Computed values

transition-state theory on RPBE//r2SCAN+rVV10 gives the reaction O-SiH2I* + O3 → O-SiHI(OOOH)* (oxidant's insertion; following O-H* + SiH2I2 → O-SiH2I* + HI; the grafted Si is bonded to one O of the surface) on hydroxylated α-cristobalite SiO₂(101) with 4.9 single silanols per nm² (periodic surface cell, 1.63 nm²) (remark: not checked against measurements; one determinant describes ozone poorly) a log10 of the number of barrier crossings per second per free site from the gas at 1 Torr, 100 °C of -2.0, a log10 of the number of barrier crossings per second per free site from the gas at 1 Torr, 200 °C of -1.1, a log10 of the number of barrier crossings per second per free site from the gas at 1 Torr, 300 °C of -0.5 and a log10 of the number of barrier crossings per second per free site from the gas at 1 Torr, 400 °C of 0.0.
transition-state theory on r2SCAN+rVV10 gives the reaction SiH3CH3(g) → SiH2CH3* + H* (dissociative adsorption) at two neighbouring top atoms (bare Si and bare Si) on otherwise H-terminated Si(111) (periodic surface cell, 1.15 nm²) (remark: this method missed its lab check on barriers) a log10 of the number of barrier crossings per second per free site from the gas at 1 Torr, 400 °C of 2.5, a log10 of the number of barrier crossings per second per free site from the gas at 1 Torr, 600 °C of 2.4, a log10 of the number of barrier crossings per second per free site from the gas at 1 Torr, 800 °C of 2.4, a log10 of the number of barrier crossings per second per free site from the gas at 1 Torr, 1000 °C of 2.5, a log10 of the rate constant in s⁻¹ from the adsorbed state at 400 °C of 10.9 and a log10 of the rate constant in s⁻¹ from the adsorbed state at 600 °C of 11.1.